First-principles data

Task: estimate the r2SCAN result for an O atom (neighbours Ga at 1.93 Å (which has 4 O), In at 2.22 Å (6 O), Zn at 2.22 Å (4 O), In at 2.34 Å (6 O); 3.91 Å from the defect) at an O vacancy (charge +2; the missing O was bonded to 1 In and 2 Ga; nearest metals In at 1.9 Å, Ga at 2.5 Å, Ga at 2.6 Å, Ga at 3.0 Å and Ga at 3.3 Å) in amorphous In-Ga-Zn oxide (In:Ga:Zn = 2:3:1) (remark: such values missed their lab check; a learned potential made the glass).
Answer: ¹⁷O NMR quadrupolar coupling parameter C_Q 2.94 MHz and electric field gradient asymmetry parameter 0.66

Q: What does r2SCAN+rVV10 with HSE06 band edges + a hydrogenic model with r2SCAN's band mass give for Pb on In's site in In3AlAs4 in P-43m (an ordered alloy, in the growth that favours it most, with chemical potentials relative to the elements of -0.17 eV for Pb and -0.72 eV for In) (remark: not checked against measurements)?
A: The formation energy in the 0 charge state with the Fermi level at the valence band maximum is 1.00 eV.

Q: What does r2SCAN give for a pair made of S at the O position and Ti at the Hf position (SO–TiHf) in monoclinic HfO₂ in P2₁/c (charge +2, on the O site with 3 Hf at 2.04 to 2.14 Å, atom: O with 1 S at 1.68 Å, 1 Ti at 2.19 Å and 2 Hf at 2.22 to 2.26 Å, 1.7 Å from the defect)?
A: The ground-state Bader charge of O is -1.20 e and the change in O Bader charge relative to the perfect crystal is 0.09 e.

Q: What does r2SCAN ΔSCF on r2SCAN+rVV10 geometries give for a C atom (in C16H41HfN4, which has no bond to the surface; bonded to 2 H, N and C; C-N 1.46 Å, C-C 1.53 Å; one of 5 alike) of reacted Hf(NEt2)4 (turned into C16H41HfN4 (with H from the slab, with no bond to the surface)) on H/Ru(0001) (1 ML, fcc hollow) (adsorbed at a surface density of 0.63 × 10¹⁴ per cm²) (remark: its lab check passed, but had no case like this; other products may be lower; the hole is probably overscreened in this small cell; a charge-transfer final state, so the main line may lie higher)?
A: The E_B(C 1s) (E_F = 0, calibrated to one experimental line) is 286.67 eV.